Simulation summary

Task: estimate the DD-r2SCAN result for carbon in an interstitial position (Cᵢ) in monoclinic HfO₂ (P2₁/c, #14) (net spin 1 μB at charge -3 and 0 μB at charge -4, in a metastable form at charge -4) (remark: one charge is never the lowest (negative U); the same atoms are lower as another defect).
Answer: (3-/4-) charge transition level above the VBM 5.03 eV and (3-/4-) charge transition level below the CBM 1.55 eV

Task: estimate the r2SCAN+rVV10 + spin-orbit coupling result for 1T-HfS₂ (monolayer, free-standing), defect: N adatom (remark: the same atoms are lower as another defect; such values missed their lab check).
Answer: (1+/0) charge transition level above the VBM 0.21 eV, (1+/0) charge transition level below the CBM 1.36 eV, vacuum-aligned ε(+1/0) -6.44 eV, (0/1-) charge transition level above the VBM 1.15 eV, (0/1-) charge transition level below the CBM 0.41 eV and vacuum-aligned ε(0/-1) -5.49 eV

Task: estimate the r2SCAN result for aluminum substituting for hafnium next to an oxygen vacancy defect (AlHf–VO) in monoclinic ZrHfO₄ (Pc, #7) (an ordered alloy, in its lowest form at each charge) (remark: not checked against measurements).
Answer: (0/1-) charge transition level above the VBM 3.55 eV, pressure derivative of the (0/-1) level position above the valence-band maximum 7 meV/GPa and linear pressure coefficient of E_CBM − ε(0/-1) 6 meV/GPa

Task: estimate the DD-r2SCAN result for B on Si's site next to B on Si's site in 3C-SiC (F-43m) (in its lowest form at each charge) (remark: not checked against measurements).
Answer: (0/1-) charge transition level above the VBM 1.07 eV, pressure derivative of the (0/-1) level position above the valence-band maximum -2 meV/GPa and linear pressure coefficient of E_CBM − ε(0/-1) 0 meV/GPa

Task: estimate the DD-RSH-CAM result for Cr on Ga's site in wurtzite GaN (P63mc) (remark: less sure for a partly filled d or f shell; this method missed its lab check).
Answer: (1+/0) charge transition level above the VBM 1.93 eV, (1+/0) charge transition level below the CBM 1.71 eV, (0/1-) charge transition level above the VBM 3.25 eV and (0/1-) charge transition level below the CBM 0.38 eV

Q: What does HSE06 give for Re on W's site in free-standing monolayer WSe2 (2H) under 2% biaxial tension (remark: such values missed their lab check)?
A: The (1+/0) charge transition level above the VBM is 1.08 eV, the (1+/0) charge transition level below the CBM is 0.71 eV, the vacuum-aligned ε(+1/0) is -4.48 eV, the (0/1-) charge transition level above the VBM is 1.88 eV, the (0/1-) charge transition level below the CBM is -0.09 eV and the vacuum-aligned ε(0/-1) is -3.68 eV.

Task: estimate the DD-RSH-CAM result for aluminum substituting for silicon (AlSi) in tetragonal ZrSiO₄ (I4₁/amd, #141) (remark: a lower state may be missing; the carriers may be the host's own; a charge may not be stable; this method missed its lab check).
Answer: (1+/0) charge transition level above the VBM 0.45 eV and (1+/0) charge transition level below the CBM 7.53 eV

Q: What does r2SCAN with HSE06 band edges + a polaron self-interaction correction give for B on Li's site in ferroelectric LiNbO3 (R3c) (remark: the host's gap is unsure)?
A: The (2+/1+) charge transition level above the VBM is 4.15 eV and the (2+/1+) charge transition level below the CBM is 0.88 eV.

Q: What does r2SCAN with HSE06 band edges give for Fe on C's site in C (Fd-3m) (remark: less sure for a partly filled d or f shell; the host's gap may be too narrow; this method missed its lab check)?
A: The (1+/0) charge transition level above the VBM is 0.49 eV, the (1+/0) charge transition level below the CBM is 4.80 eV, the (0/1-) charge transition level above the VBM is 4.20 eV and the (0/1-) charge transition level below the CBM is 1.10 eV.

Task: estimate the HSE06 result for chlorine in an interstitial position (Clᵢ) in cubic CeO₂ (remark: a lower state may be missing; r2SCAN misplaces the host's 4f levels; an unsure finite-size correction; the host's gap may be too narrow; this method missed its lab check).
Answer: (5+/3+) charge transition level above the VBM 0.76 eV and (5+/3+) charge transition level below the CBM 2.87 eV

Q: What does r2SCAN give for B on Si's site in α-quartz SiO2 (P3221) (net spin 2 μB at charge +1 and 1 μB at charge 0, in a metastable form at charge 0) (remark: the same atoms are lower as another defect; one charge would lose its carrier to a band; this method missed its lab check)?
A: The (1+/0) charge transition level above the VBM is -0.12 eV and the (1+/0) charge transition level below the CBM is 6.73 eV.

Task: estimate the r2SCAN+rVV10 result for Pt-site Co in free-standing 1T-PtS₂ single layer (remark: such values missed their lab check).
Answer: (1+/0) charge transition level above the VBM -0.35 eV, (1+/0) charge transition level below the CBM 2.41 eV, vacuum-aligned ε(+1/0) -7.03 eV, (0/1-) charge transition level above the VBM 0.95 eV, (0/1-) charge transition level below the CBM 1.11 eV and vacuum-aligned ε(0/-1) -5.73 eV

Task: estimate the HSE06 result for tungsten substituting for aluminum (WAl) in alpha-Al₂O₃ (R-3c, #167) (remark: spin-orbit coupling matters here, and is left out; less sure for a partly filled d or f shell; the host's gap may be too narrow).
Answer: (3+/2+) charge transition level above the VBM 2.33 eV, (3+/2+) charge transition level below the CBM 5.78 eV, (2+/1+) charge transition level above the VBM 3.16 eV, (2+/1+) charge transition level below the CBM 4.95 eV, (1+/0) charge transition level above the VBM 4.27 eV and (1+/0) charge transition level below the CBM 3.84 eV

Q: What does DD-r2SCAN give for a silver substitutional next to hydrogen in an interstitial position (Ag_Si–Hᵢ) in diamond cubic Si (Fd-3m, #227) (net spin 1 μB at charge -1 and 0 μB at charge -2) (remark: this level is far from its measurements)?
A: The (1-/2-) charge transition level above the VBM is 1.14 eV and the (1-/2-) charge transition level below the CBM is 0.01 eV.

Task: estimate the r2SCAN result for mercury substituting for indium (HgIn) in c-In₂O₃ (in its lowest form at each charge) (remark: not checked against measurements).
Answer: (0/1-) charge transition level above the VBM 1.10 eV, pressure derivative of the (0/-1) level position above the valence-band maximum 13 meV/GPa and linear pressure coefficient of E_CBM − ε(0/-1) 20 meV/GPa

Q: What does r2SCAN give for a vacancy of O next to a vacancy of O in cubic Sc2O3 (Ia-3) (in its lowest form at each charge) (remark: not checked against measurements)?
A: The (1+/0) charge transition level above the VBM is 3.65 eV, the pressure derivative of the (+1/0) level position above the valence-band maximum is -4 meV/GPa and the linear pressure coefficient of E_CBM − ε(+1/0) is 12 meV/GPa.

Q: What does HSE06 give for Rh on Ge's site in zinc-blende GeSi (F-43m) (remark: less sure for a partly filled d or f shell; not converged with the cell's size)?
A: The (1+/0) charge transition level above the VBM is 0.32 eV, the (1+/0) charge transition level below the CBM is 0.78 eV, the (0/1-) charge transition level above the VBM is 0.70 eV and the (0/1-) charge transition level below the CBM is 0.40 eV.

Q: What does HSE06 give for technetium substituting for zirconium (TcZr) in m-ZrO₂ (in its lowest form at each charge) (remark: not checked against measurements)?
A: The (0/1-) charge transition level above the VBM is 3.91 eV, the pressure derivative of the (0/-1) level position above the valence-band maximum is 12 meV/GPa and the linear pressure coefficient of E_CBM − ε(0/-1) is -15 meV/GPa.

Q: What does HSE06 + a hydrogenic model with r2SCAN's band mass give for hafnium substituting for zinc (HfZn) in wurtzite ZnO (P6₃mc, #186) (remark: spin-orbit coupling matters here, and is left out; less sure for a partly filled d or f shell; the host's gap may be too narrow)?
A: The (2+/1+) charge transition level above the VBM is 2.41 eV, the (2+/1+) charge transition level below the CBM is 0.13 eV, the (1+/0) charge transition level above the VBM is 2.51 eV and the (1+/0) charge transition level below the CBM is 0.03 eV.

Task: estimate the PBEsol on r2SCAN geometries result for an extra Mo atom in amorphous SiO2 with one OH group to six Si (mean over cells' lowest sites) (remark: not checked against measurements; the glass is a bond-switching model; this method may prefer other sites).
Answer: (3+/2+) charge transition level above the VBM 0.28 eV and (2+/1+) charge transition level above the VBM 1.55 eV

Task: estimate the HSE06 result for carbon in an interstitial position (Cᵢ) in monoclinic Al₇InN₈ (Cm, #8) (an ordered alloy) (remark: a lower state may be missing; the host's gap may be too narrow; this method missed its lab check).
Answer: (0/1-) charge transition level above the VBM 3.66 eV, (0/1-) charge transition level below the CBM 0.89 eV, (1-/2-) charge transition level above the VBM 4.01 eV and (1-/2-) charge transition level below the CBM 0.54 eV

Task: estimate the G₀W₀@r2SCAN + r2SCAN+rVV10 relaxation energies result for P on Mo's site in 2H-MoS2 (P63/mmc) (remark: not converged with the cell's size; not checked against measurements).
Answer: (0/1-) charge transition level above the VBM 0.40 eV

Q: What does dielectric-dependent range-separated hybrid r2SCAN give for O on B's site beside Cl on N's site in free-standing monolayer h-BN (remark: the same atoms are lower as another defect; such values missed their lab check)?
A: The (1+/0) charge transition level above the VBM is 2.50 eV, the vacuum-aligned ε(+1/0) is -5.35 eV, the (0/1-) charge transition level above the VBM is 4.62 eV and the vacuum-aligned ε(0/-1) is -3.22 eV.

Q: What does HSE06 give for oxygen substituting for nitrogen next to phosphorus substituting for silicon (ON–PSi) in beta-Si₃N₄ (in its lowest form at each charge) (remark: the pair may not be bound; not checked against measurements)?
A: The (2+/0) charge transition level above the VBM is 1.81 eV, the pressure derivative of the (+2/0) level position above the valence-band maximum is 10 meV/GPa and the linear pressure coefficient of E_CBM − ε(+2/0) is 4 meV/GPa.

Task: estimate the r2SCAN+rVV10 with HSE06 band edges result for interstitial Mo in zinc-blende GaSb (F-43m) (remark: an unsure finite-size correction; a lower state may be missing; spin-orbit coupling matters here, and is left out; less sure for a partly filled d or f shell; a charge may not be stable).
Answer: (2+/1+) charge transition level above the VBM 0.07 eV and (2+/1+) charge transition level below the CBM 0.81 eV

Task: estimate the HSE06 result for a freestanding β-phase ZrNCl monolayer with one Zr atom replaced by Cl (remark: the same atoms are lower as another defect; an unsure charge correction; such values missed their lab check).
Answer: (2+/1+) charge transition level above the VBM 0.36 eV, (2+/1+) charge transition level below the CBM 2.53 eV and vacuum-aligned ε(+2/+1) -7.07 eV

Q: What does rev-vdW-DF2 give for an adatom of Au on free-standing monolayer PdS2 (pentagonal) (remark: such values missed their lab check)?
A: The (1+/0) charge transition level above the VBM is -0.06 eV, the (1+/0) charge transition level below the CBM is 1.36 eV, the vacuum-aligned ε(+1/0) is -5.84 eV, the (0/1-) charge transition level above the VBM is 0.97 eV, the (0/1-) charge transition level below the CBM is 0.33 eV and the vacuum-aligned ε(0/-1) is -4.81 eV.

Task: estimate the rev-vdW-DF2 result for substrate-free 1L 2H-WTe₂ containing an intralayer Te interstitial (remark: an unsure charge correction; such values missed their lab check).
Answer: (1-/2-) charge transition level above the VBM 1.67 eV, (1-/2-) charge transition level below the CBM -0.57 eV and vacuum-aligned ε(-1/-2) -3.23 eV

Task: estimate the PBEsol on r2SCAN geometries result for an excess Pb atom dissolved in porous OSG (SiCOH) at two methyl groups per three Si (mean over cells' lowest sites) (remark: not checked against measurements; the glass is a bond-switching model).
Answer: (2+/1+) charge transition level above the VBM 1.65 eV and (1+/0) charge transition level above the VBM 3.04 eV

Task: estimate the r2SCAN with HSE06 band edges result for carbon in an interstitial position (Cᵢ) in argutite (GeO₂) (remark: a lower state may be missing; an unsure finite-size correction; the host's gap may be too narrow).
Answer: (4+/2+) charge transition level above the VBM 1.79 eV and (4+/2+) charge transition level below the CBM 1.96 eV

Task: estimate the G₀W₀@r2SCAN + r2SCAN relaxation energies result for carbon substituting for zinc (CZn) in zinc-blende ZnSe (F-43m, #216) (remark: the host's gap may be too narrow; not converged with the cell's size; not checked against measurements).
Answer: (2+/1+) charge transition level above the VBM 1.00 eV, (1+/0) charge transition level above the VBM 1.44 eV and (0/1-) charge transition level above the VBM 2.23 eV

Q: What does r2SCAN with HSE06 band edges give for tungsten in an interstitial position (Wᵢ) in monoclinic Al₇ScN₈ (Cm, #8) (an ordered alloy) (remark: a lower state may be missing; spin-orbit coupling matters here, and is left out; less sure for a partly filled d or f shell; an unsure finite-size correction; the host's gap may be too narrow)?
A: The (6+/5+) charge transition level above the VBM is 0.62 eV, the (6+/5+) charge transition level below the CBM is 4.72 eV, the (5+/4+) charge transition level above the VBM is 0.94 eV, the (5+/4+) charge transition level below the CBM is 4.40 eV, the (4+/3+) charge transition level above the VBM is 1.60 eV and the (4+/3+) charge transition level below the CBM is 3.74 eV.